{"formula": "(11-20) B4Ni surface", "sg": "R-3m, #166", "case": "5.8 Å film", "xc": "r2SCAN", "density of states within about 0.2 eV of the Fermi level [states/eV per atom]": 0.121}
{"formula": "(001) InNaO6Si2 pyroxene surface", "case": "7.7 Å film", "xc": "PBEsol", "ionization energy [eV]": 5.74}
{"formula": "Au3BiMg2", "sg": "P4/mmm, #123", "xc": "PET-OMat-S (machine-learned potential)", "shear modulus (Hill average) [GPa]": 19.50, "Young's modulus (Hill average) [GPa]": 54.03, "elastic constant C11 [GPa]": 88.24, "elastic constant C12 [GPa]": 70.57, "elastic constant C13 [GPa]": 75.04, "elastic constant C33 [GPa]": 94.19}
{"formula": "LuMoO6Ra2", "sg": "Fm-3m, #225", "xc": "HISS", "theoretical band gap [eV]": 0.00}
{"formula": "Mo2S8TiV", "sg": "P3m1, #156", "xc": "r2SCAN", "density of states within about 0.4 eV of the Fermi level [states/eV per atom]": 0.195, "spin polarisation near the Fermi level [%]": -19.48, "largest spin moment on one atom [μB]": 0.981}
{"formula": "(010) N5OZr6 surface", "sg": "C2/m, #12", "case": "14.5 Å film", "xc": "PBEsol", "density of states within about 0.2 eV of the Fermi level [states/eV per atom]": 0.495}
{"formula": "ordered TiW0.5Mo0.5Te4", "sg": "P-6m2, #187", "case": "neutral Mo monovacancy, 48-atom cell", "xc": "r2SCAN+rVV10", "density of states within about 0.4 eV of the Fermi level [states/eV per atom]": 0.464}
{"formula": "CaFeGe2O6", "sg": "C2/c", "case": "(001) surface, 5.2 Å film", "xc": "HSE06", "largest spin moment on one atom [μB]": 3.537}
{"formula": "Sn2Pb3HgSe6", "sg": "C2/m", "xc": "vdW-DF-C09", "remark": "doubtful: it includes the strain energy of another functional's geometry", "energy of mixing from Sn5HgSe6 and Pb5HgSe6 in the C2/m structure [meV/atom]": 1.124}
{"formula": "YNi3Si2", "sg": "P63/mmc", "case": "neutral Y vacancy, 36-atom cell", "xc": "r2SCAN-L", "density of states within about 0.4 eV of the Fermi level [states/eV per atom]": 0.578}
{"formula": "chalcopyrite zinc germanium phosphide", "case": "Re-for-Ge substitution, 1 in 8", "xc": "r2SCAN", "substitution energy [eV]": 1.45}
{"formula": "(100) RhW surface", "sg": "Pmma, #51", "case": "8.8 Å film", "xc": "PBEsol", "remark": "doubtful", "work function [eV]": 4.98}